First-principles data

According to LAK on r2SCAN geometries, a Zn atom (bonded to 4 O; 2.51 Å from the defect) at interstitial H (charge +1; as a hydroxyl; nearest metals Zn at 2.5 Å, In at 2.6 Å, In at 2.7 Å, In at 3.1 Å and Ga at 3.2 Å) in amorphous oxide with a metal composition of In:Ga:Zn = 5:1:6 (remark: such values missed their lab check; a learned potential made the glass) has a quadrupole coupling C_Q of ⁶⁷Zn of 27.1 MHz.
At the r2SCAN meta-GGA level, a Zn atom (bonded to 5 O; to 4 O without the defect; 3.62 Å from the defect) at an O vacancy holding one H (charge +1; as H on metal; the missing O was bonded to 4 Zn; nearest metals Zn at 2.0 Å, Zn at 2.1 Å, Zn at 2.2 Å, Zn at 2.6 Å and Zn at 3.6 Å) in amorphous In-Zn oxide (In:Zn = 1:5) (remark: such values missed their lab check; a learned potential made the glass; includes a lasting rearrangement of the glass) shows a quadrupole coupling C_Q of ⁶⁷Zn of -14.5 MHz and a field-gradient asymmetry η of 0.52.
At the LAK on r2SCAN geometries level, a Zn atom (bonded to 4 O; 3.93 Å from the defect) at an O vacancy holding two H (charge 0; as two H on metals; the missing O was bonded to 1 In and 2 Ga; nearest metals Ga at 2.0 Å, Ga at 2.0 Å, In at 2.4 Å, Zn at 2.9 Å and Zn at 3.0 Å) in amorphous InGaZnO4 (remark: such values missed their lab check; a learned potential made the glass) shows a quadrupole coupling C_Q of ⁶⁷Zn of 28.3 MHz.
According to HSE06 on r2SCAN geometries, a Zn atom (bonded to 4 O; 3.48 Å from the defect) at an O vacancy holding two H (charge 0; as two H on metals; the missing O was bonded to 4 In; nearest metals In at 2.1 Å, In at 2.1 Å, In at 2.3 Å, In at 2.5 Å and In at 3.5 Å) in amorphous In-Zn oxide (In:Zn = 1:1) (remark: such values missed their lab check; a learned potential made the glass; includes a lasting rearrangement of the glass) has a quadrupole coupling C_Q of ⁶⁷Zn of 20.3 MHz.
According to HSE06 on r2SCAN geometries, a Zn atom (bonded to 3 O and 1 H; to 4 O without the defect; 1.84 Å from the defect) at an O vacancy holding one H (charge +1; as H on metal; the missing O was bonded to 2 Ga and 2 Zn; nearest metals Ga at 1.9 Å, Zn at 2.0 Å, Zn at 2.3 Å, Ga at 2.4 Å and Ga at 3.2 Å) in amorphous GaZnO_x (Ga/Zn = 5/1) (remark: such values missed their lab check; a learned potential made the glass) has a quadrupole coupling C_Q of ⁶⁷Zn of 39.1 MHz.
According to LAK on r2SCAN geometries, a Zn atom (bonded to 4 O; 3.75 Å from the defect) at an O vacancy (charge 0; the missing O was bonded to 3 In; nearest metals In at 1.3 Å, In at 1.9 Å, In at 2.6 Å, In at 3.6 Å and Zn at 3.8 Å) in amorphous oxide with a metal composition of In:Ga:Zn = 3:1:2 (remark: such values missed their lab check; a learned potential made the glass) has a quadrupole coupling C_Q of ⁶⁷Zn of -27.7 MHz.
At the HSE06 on r2SCAN geometries level, a Zn atom (bonded to 4 O at 1.92 to 1.99 Å) in amorphous InZnO_x (In/Zn = 1/3) (quenched, defect-free, sample ID 3) (remark: such values missed their lab check; a learned potential made the glass) shows a quadrupole coupling C_Q of ⁶⁷Zn of -15.7 MHz.
According to LAK on r2SCAN geometries, a Zn atom (bonded to 4 O at 1.91 to 2.11 Å) in amorphous oxide with a metal composition of In:Ga:Zn = 1:3:6 (quenched, defect-free, sample ID 2) (remark: such values missed their lab check; a learned potential made the glass; the sign means little, as η is near 1) has a quadrupole coupling C_Q of ⁶⁷Zn of 18.8 MHz.
At the r2SCAN meta-GGA level, a Zn atom (bonded to 4 O; 2.64 Å from the defect) at an O vacancy holding one H (charge +1; as H on metal; the missing O was bonded to 3 In; nearest metals In at 2.0 Å, In at 2.5 Å, Zn at 2.8 Å, In at 2.9 Å and In at 3.3 Å) in amorphous In-Ga-Zn oxide (In:Ga:Zn = 4:2:3) (remark: such values missed their lab check; a learned potential made the glass) shows a quadrupole coupling C_Q of ⁶⁷Zn of 29.8 MHz and a field-gradient asymmetry η of 0.31.
At the LAK on r2SCAN geometries level, a Zn atom (bonded to 4 O; 3.86 Å from the defect) at interstitial H (charge -1; as a hydroxyl; nearest metals Zn at 2.5 Å, Zn at 2.5 Å, Zn at 2.5 Å, Zn at 2.6 Å and Zn at 3.1 Å) in amorphous oxide with a metal composition of In:Ga:Zn = 1:1:4 (remark: such values missed their lab check; a learned potential made the glass; metals trap two of the electrons, and in HSE06 such forms are almost never as stable as charge +1) shows a quadrupole coupling C_Q of ⁶⁷Zn of 20.0 MHz.
According to HSE06 on r2SCAN geometries, a Zn atom (bonded to 4 O; 2.67 Å from the defect) at an O vacancy holding one H (charge -1; as H on metal; the missing O was bonded to 1 In, 1 Ga and 1 Zn; nearest metals Zn at 1.5 Å, Ga at 1.6 Å, In at 2.4 Å, Ga at 3.1 Å and Zn at 3.3 Å) in amorphous oxide with a metal composition of In:Ga:Zn = 1:3:2 (remark: such values missed their lab check; a learned potential made the glass; the structure isn't a minimum in HSE06; metals trap two of the electrons, and in HSE06 such forms are almost never as stable as charge +1) has a quadrupole coupling C_Q of ⁶⁷Zn of -12.4 MHz.
According to HSE06 on r2SCAN geometries, a Zn atom (bonded to 5 O at 1.94 to 2.26 Å) in amorphous InZnO_x (In/Zn = 2/1) (quenched, defect-free, sample ID 1) (remark: such values missed their lab check; a learned potential made the glass) has a quadrupole coupling C_Q of ⁶⁷Zn of 21.9 MHz.